Computed values

Compound  Symmetry  Functional  Formation energy per atom [eV per atom]
SnGe2O5  P21/c  r²SCAN+rVV10  -1.75
Ti4MnBi2  I4/mcm  r2SCAN  -0.30
Ni2MnGeO6  Pna21  r²SCAN+U  -1.61
K5TbCu8F32  P422  HSE06  -2.05
NaIn2Bi  Cmcm  r²SCAN+rVV10  -0.17
NaLiCuOF2  P1  r2SCAN  -2.24
In3AlBi4  P-43m  PBEsol  0.07
BaMg3O4  P63/mmc  r2SCAN  -2.67
Sr2Y2CP2  P4/nmm  r²SCAN+rVV10  -1.11
Mg2Al4ZrSiN8  P1  r2SCAN  -1.47
ScInSe3  P21/m  r²SCAN+rVV10  -1.31
CdMn2WO6  R3  r²SCAN+U+rVV10  -2.00